## lanthanum indium bismuth nitride La4InBiN in Cmcm, orthorhombic
r²SCAN+rVV10 results
field gradient Vzz (In): -4.54 ×10²¹ V/m²
field gradient's asymmetry (In): 0.17
quadrupole coupling size (In): 84.8 MHz
highest NQR line (In): 14.1 MHz
field gradient Vzz (Bi): 11.3 ×10²¹ V/m²
field gradient's asymmetry (Bi): 0.56

## barium iron phosphide BaFeP in P4/nmm, tetragonal
r²SCAN+rVV10 results
field gradient Vzz (Ba): -10.4 ×10²¹ V/m²
field gradient's asymmetry (Ba): 0.08
quadrupole coupling size (Ba): 59.6 MHz
highest NQR line (Ba): 29.8 MHz
field gradient Vzz (Fe): 0.08 ×10²¹ V/m²
field gradient's asymmetry (Fe): 0.75

## thallium calcium iridium oxide Tl2CaIrO6 in P2_1/c, monoclinic
DFT-r2SCAN results
field gradient Vzz (Tl): -16.2 ×10²¹ V/m²
field gradient's asymmetry (Tl): 0.79
field gradient Vzz (Ca): -3.06 ×10²¹ V/m²
field gradient's asymmetry (Ca): 0.85
quadrupole coupling size (Ca): 3.02 MHz
highest NQR line (Ca): 0.597 MHz

## zirconium molybdenum oxide Zr9Mo4O3 in P6_3/mmc, hexagonal
DFT-r2SCAN results
field gradient Vzz (O): -1.22 ×10²¹ V/m²
field gradient's asymmetry (O): 0.59
quadrupole coupling size (O): 0.754 MHz
highest NQR line (O): 0.213 MHz